Bi4Sb2SeTe8, neutral point defect V_{Bi} (next to 2 Se and 4 Te) in a sheet, 30-atom supercell
functional: r2SCAN
remark: doubtful: the cell, or its vacuum, may be too small for this result
height between the outermost atoms: 7.733 Å
mean outward shift of the defect site's first shell of neighbours: 0.248 Å
largest shift of a host atom: 0.915 Å

CaH4Pt, (001) film, ca. 10 Å thick, in the ordered crystal's own setting, outermost H sites occupied by F
functional: PBEsol
height between the outermost atoms: 10.26 Å
distance from a replaced site to the nearest atom of the rest of the film: 2.097 Å

BrH2Lu, neutral point defect V_{Lu} in a sheet, 32-atom supercell
functional: r2SCAN
height between the outermost atoms: 6.966 Å
mean outward shift of the defect site's first shell of neighbours: 0.350 Å
largest shift of a host atom: 2.114 Å

I4TiZr, neutral point defect V_{Zr} in a sheet, 36-atom supercell
functional: r2SCAN
height between the outermost atoms: 4.361 Å
mean outward shift of the defect site's first shell of neighbours: -0.016 Å
largest shift of a host atom: 0.436 Å

Hf3S4Se6Ti2, neutral point defect V_{Ti} (next to 4 S and 2 Se) in a sheet, 30-atom supercell
functional: r2SCAN
height between the outermost atoms: 3.462 Å

I2Mg2Se, neutral point defect V_{Se} in a sheet, 35-atom supercell
functional: r2SCAN
height between the outermost atoms: 6.542 Å
mean outward shift of the defect site's first shell of neighbours: -0.072 Å
largest shift of a host atom: 0.096 Å

TiSn2S6, V substituting for Sn in a sheet, 25% V
functional: r2SCAN
height between the outermost atoms: 2.897 Å
mean distance from the doped site to its 6 nearest neighbours: 2.415 Å
change in area per atom: -2.943 %

INTh, point defect Br_{I} in a sheet, with 25% bromine
functional: HSE06
height between the outermost atoms: 6.325 Å
mean distance from the doped site to its 13 nearest neighbours: 3.684 Å
change in area per atom: -0.929 %

AsSiTe2Ti2, neutral point defect V_{Te} in a sheet, 24-atom supercell
functional: r2SCAN
height between the outermost atoms: 6.658 Å
mean outward shift of the defect site's first shell of neighbours: 0.116 Å
largest shift of a host atom: 0.118 Å

GeS, neutral point defect V_{Ge} in a sheet, 32-atom supercell
functional: HSE06
height between the outermost atoms: 2.166 Å
mean outward shift of the defect site's first shell of neighbours: -0.182 Å
largest shift of a host atom: 1.188 Å

CaCl6Mn, neutral point defect Mn_{Cl} in a sheet, 32-atom supercell
functional: PBEsol
remark: doubtful: a label or description may not fit the structure that was computed
height between the outermost atoms: 4.119 Å
mean outward shift of the defect site's first shell of neighbours: 0.193 Å
largest shift of a host atom: 3.114 Å

CdFHO, (010) film, ca. 11 Å thick, in the ordered crystal's own setting, outermost F sites occupied by Cl
functional: PBEsol
height between the outermost atoms: 10.97 Å